r²SCAN + transition-state theory with a kT/h prefactor predicts that an intact Ga–O bond close to the Al2O3/GaN(0001) interface (0.1 Å into the amorphous Al2O3 from interface 1, the Ga face, (0001), of GaN against Al2O3, total charge 0, reaction: among the atoms of Ga-O + HF, a step that breaks Ga-O, Al-F, O-H and Al-F and forms Ga-F, O-H, O-Al and O-Al) (remark: one path at one site in one model; a more direct path may be much lower; not checked against measurements) has a log10 of the zero-point-energy-corrected forward reaction frequency in Hz (s⁻¹) at 125 °C of -11.7, a log10 of the zero-point-energy-corrected forward reaction frequency in Hz (s⁻¹) at 400 °C of -1.4, a log10 of the reverse-reaction rate per second with zero-point vibrational energy correction, 125 °C of 5.0 and a log10 of the reverse-reaction rate per second with zero-point vibrational energy correction, 400 °C of 8.5. r²SCAN+rVV10 + transition-state theory with a kT/h prefactor gives a near-interface Si dangling bond backed by three Si, Al2O3 on Si(001) (0.5 Å into the Si from interface 2, the lower (001) face of Si against Al2O3, total charge 0, reaction: Si-F + H2O → Si-OH + HF) (remark: one path at one site in one model; not checked against measurements) a log10 of the zero-point-energy-corrected forward reaction frequency in Hz (s⁻¹) at 125 °C of -3.2, a log10 of the zero-point-energy-corrected forward reaction frequency in Hz (s⁻¹) at 400 °C of 3.6, a log10 of the reverse-reaction rate per second with zero-point vibrational energy correction, 125 °C of 0.4 and a log10 of the reverse-reaction rate per second with zero-point vibrational energy correction, 400 °C of 5.7. r²SCAN + transition-state theory with a kT/h prefactor gives a regular Si-O bond near the interface of SiO2 on the polar faces of GaN (1.4 Å into the amorphous SiO2 from interface 2, the N face, (000-1), of GaN against SiO2, total charge 0, reaction: Si-O + H2 → Si-H + H-O) (remark: one path at one site in one model; the bonds that change differ from those named; may include a change elsewhere in the stack; not checked against measurements) a log10 of the zero-point-energy-corrected forward reaction frequency in Hz (s⁻¹) at 125 °C of -26.5, a log10 of the zero-point-energy-corrected forward reaction frequency in Hz (s⁻¹) at 400 °C of -10.2, a log10 of the reverse-reaction rate per second with zero-point vibrational energy correction, 125 °C of -1.9 and a log10 of the reverse-reaction rate per second with zero-point vibrational energy correction, 400 °C of 4.4. r²SCAN + transition-state theory with a kT/h prefactor predicts that a Si-centred dangling bond with mixed Si₂Ge back-bonding near SiO2 on Si-strained Si0.5Ge0.5(001) (0.8 Å into the Si0.5Ge0.5 from interface 2, total charge 0, reaction: Si-H + H′2 → Si-H′ + HH′) (remark: one path at one site in one model; the same calculation in HSE06 missed its lab check) has a log10 of the zero-point-energy-corrected forward reaction frequency in Hz (s⁻¹) at 125 °C of -16.3, a log10 of the zero-point-energy-corrected forward reaction frequency in Hz (s⁻¹) at 400 °C of -4.1, a log10 of the reverse-reaction rate per second with zero-point vibrational energy correction, 125 °C of -11.1 and a log10 of the reverse-reaction rate per second with zero-point vibrational energy correction, 400 °C of -1.0. HISS + transition-state theory with a kT/h prefactor predicts that V_N near the Si3N4/Al0.25Ga0.75N interface on the polar faces of Al0.25Ga0.75N (1.8 Å into the amorphous Si3N4 from interface 2, the N face, (000-1), of Al0.25Ga0.75N against Si3N4, total charge +2, reaction: H in the N vacancy → the vacancy + H on a nearby anion) (remark: one path at one site in one model; not checked against measurements) has a log10 of the zero-point-energy-corrected forward reaction frequency in Hz (s⁻¹) at 125 °C of -27.9, a log10 of the zero-point-energy-corrected forward reaction frequency in Hz (s⁻¹) at 400 °C of -11.0, a log10 of the reverse-reaction rate per second with zero-point vibrational energy correction, 125 °C of -3.1 and a log10 of the reverse-reaction rate per second with zero-point vibrational energy correction, 400 °C of 3.7. HSE06 + transition-state theory with a kT/h prefactor gives threefold-coordinated Si with back bonds to one Ge, one O and one Si near the interface of HfO2/SiO2 on Si-strained Si0.5Ge0.5(001) (0.7 Å into the Si0.5Ge0.5 from interface 1, the upper (001) face of Si0.5Ge0.5 against SiO2, total charge 0, reaction: Si-H → bare Si + H in a nearby bond) (remark: one path at one site in one model; this method missed its lab check) a log10 of the zero-point-energy-corrected forward reaction frequency in Hz (s⁻¹) at 125 °C of -26.1, a log10 of the zero-point-energy-corrected forward reaction frequency in Hz (s⁻¹) at 400 °C of -9.9, a log10 of the reverse-reaction rate per second with zero-point vibrational energy correction, 125 °C of 2.9 and a log10 of the reverse-reaction rate per second with zero-point vibrational energy correction, 400 °C of 7.2. r²SCAN+rVV10 + transition-state theory with a kT/h prefactor gives a Si₃≡C• centre near the nitrided SiO2/4H-SiC interfaces on the polar faces (0.9 Å into the 4H-SiC from interface 2, the C face, (000-1), of 4H-SiC against nitrided SiO2, total charge 0, reaction: C-H + H′2 → C-H′ + HH′) (remark: one path at one site in one model; the same calculation in HSE06 missed its lab check) a log10 of the zero-point-energy-corrected forward reaction frequency in Hz (s⁻¹) at 125 °C of -16.1, a log10 of the zero-point-energy-corrected forward reaction frequency in Hz (s⁻¹) at 400 °C of -4.0, a log10 of the reverse-reaction rate per second with zero-point vibrational energy correction, 125 °C of -16.3 and a log10 of the reverse-reaction rate per second with zero-point vibrational energy correction, 400 °C of -4.1. r²SCAN + transition-state theory with a kT/h prefactor predicts that a threefold-coordinated Ga atom with one dangling bond and three N neighbours, near the interface between SiO2 and the polar faces of Al0.25Ga0.75N (0.6 Å into the Al0.25Ga0.75N from interface 1, the metal face, (0001), of Al0.25Ga0.75N against SiO2, total charge 0, reaction: among the atoms of Ga• + H2S, a step that breaks Ga-O and S-H and forms Al-S, Ga-O and O-H) (remark: one path at one site in one model; a more direct path may be much lower; not checked against measurements) has a log10 of the zero-point-energy-corrected forward reaction frequency in Hz (s⁻¹) at 125 °C of 1.2, a log10 of the zero-point-energy-corrected forward reaction frequency in Hz (s⁻¹) at 400 °C of 6.2, a log10 of the reverse-reaction rate per second with zero-point vibrational energy correction, 125 °C of 0.1 and a log10 of the reverse-reaction rate per second with zero-point vibrational energy correction, 400 °C of 5.6. RPBE + transition-state theory with a kT/h prefactor predicts that a Ga DB (As_2O back-bonded) near Al2O3/In0.5Ga0.5As(001) with cation termination (0.5 Å into the In0.5Ga0.5As from interface 2, the lower cation-terminated (001) face of In0.5Ga0.5As against Al2O3, total charge 0, reaction: Ga-Cl + H2O → Ga-OH + HCl) (remark: one path at one site in one model; not checked against measurements) has a log10 of the zero-point-energy-corrected forward reaction frequency in Hz (s⁻¹) at 125 °C of -7.6 and a log10 of the zero-point-energy-corrected forward reaction frequency in Hz (s⁻¹) at 400 °C of 1.0. r²SCAN + transition-state theory with a kT/h prefactor gives a near-interface O vacancy in interface model 3 of SiO2 on Si(001) (0.9 Å into the Si from interface 1, total charge 0, reaction: among the atoms of Si-Si + NH3, a step that breaks N-H and forms Si-H) (remark: one path at one site in one model; a more direct path may be much lower; not checked against measurements) a log10 of the zero-point-energy-corrected forward reaction frequency in Hz (s⁻¹) at 125 °C of 9.7, a log10 of the zero-point-energy-corrected forward reaction frequency in Hz (s⁻¹) at 400 °C of 11.2, a log10 of the reverse-reaction rate per second with zero-point vibrational energy correction, 125 °C of 3.1 and a log10 of the reverse-reaction rate per second with zero-point vibrational energy correction, 400 °C of 7.4. r²SCAN+rVV10 + transition-state theory with a kT/h prefactor predicts that a-La2O3/a-SiO2 interface with a nearby oxygen vacancy (1.2 Å into the amorphous SiO2 from interface 1, total charge 0, reaction: Si-Si + HF → Si-F + H-Si) (remark: one path at one site in one model; may include a change elsewhere in the stack; not checked against measurements) has a log10 of the zero-point-energy-corrected forward reaction frequency in Hz (s⁻¹) at 125 °C of -4.6 and a log10 of the zero-point-energy-corrected forward reaction frequency in Hz (s⁻¹) at 400 °C of 2.8. HISS + transition-state theory with a kT/h prefactor predicts that a regular Hf-O bond near the interface of HfSiO4 on Si(001) (1.4 Å into the amorphous HfSiO4 from interface 1, the upper (001) face of Si against HfSiO4, total charge 0, reaction: Hf-O + H2O → Hf-OH + H-O) (remark: one path at one site in one model; the bonds that change differ from those named; not checked against measurements) has a log10 of the zero-point-energy-corrected forward reaction frequency in Hz (s⁻¹) at 125 °C of -7.6, a log10 of the zero-point-energy-corrected forward reaction frequency in Hz (s⁻¹) at 400 °C of 1.0, a log10 of the reverse-reaction rate per second with zero-point vibrational energy correction, 125 °C of 8.3 and a log10 of the reverse-reaction rate per second with zero-point vibrational energy correction, 400 °C of 10.4.